Simulation summary

When one impact of a neutral 25 eV Ne atom on clean Si(100) (p(2×2), buckled dimers) (incidence along the surface normal, lateral distance 1.79 Å to an Si atom at the top and 0.84 Å to an Si atom 1.4 Å below the top, slab temperature 0 K) is calculated with r²SCAN molecular dynamics (remark: not checked against measurements; one trajectory, not a mean), the count of broken slab bonds among the remaining atoms after relaxation is 0.00.

When one impact of a neutral 50 eV Ar atom on amorphous SiO2 with 1.4 free OH per nm² (incident at 30° from the normal, on a line that passes 1.65 Å from O 0.6 Å below the top and 1.90 Å from Si 1.2 Å below the top, slab at 0 K) is calculated with r²SCAN molecular dynamics (remark: not checked against measurements; one trajectory, not a mean; a learned potential made the glass), the count of broken slab bonds among the remaining atoms after relaxation is 2 and the bond formation count in the slab between the remaining atoms, after relaxing is 2.

We ran r²SCAN molecular dynamics on one impact of a neutral 25 eV Xe atom on free monolayer of h-BN (incident along the normal, aimed at a point 0.1 Å from the highest B atom, on a line that passes 0.10 Å from B at the top and 1.38 Å from N at the top, slab at 0 K) (remark: not checked against measurements; one trajectory, not a mean) and found that its substrate broken-bond count (final state) is 0.00.

We ran r²SCAN molecular dynamics on one impact of a neutral 50 eV Ar atom on two-dimensional WSe2 monolayer (impact along the surface normal, aimed at 0.1 Å from the centre of the broadest gap between the top-lying atoms, b = 1.81 Å and b = 1.94 Å relative to two top Se atoms, slab at 0 K) (remark: not checked against measurements; one trajectory, not a mean) and found that its substrate broken-bond count (final state) is 0.00.